Calculated properties

We ran r2SCAN ΔSCF on r2SCAN+rVV10 geometries on a surface Cu atom (bonded to 8 Cu, and to F of the adsorbate; 0.1 Å above the adsorbate-free surface's top heavy atom; one of 4 alike) beside reacted XeF2 (split into Xe (on Cu) and 2 × F (on Cu)) on Cu(100) (clean surface) (adsorption density 0.99 nm⁻²) (remark: its lab check passed, but had no case like this; other products may be lower) and found that its core-level Cu 2p3/2 binding energy (from the Fermi level, calibrated to one measured line) is 932.17 eV, its core-level Cu 2p3/2 binding-energy shift (relative to the substrate's own line) is -0.63 eV, its initial-state part of the Cu 2p3/2 shift (relative to the substrate's own line) is -0.76 eV and its final-state (screening) part of the Cu 2p3/2 shift (relative to the substrate's own line) is 0.13 eV.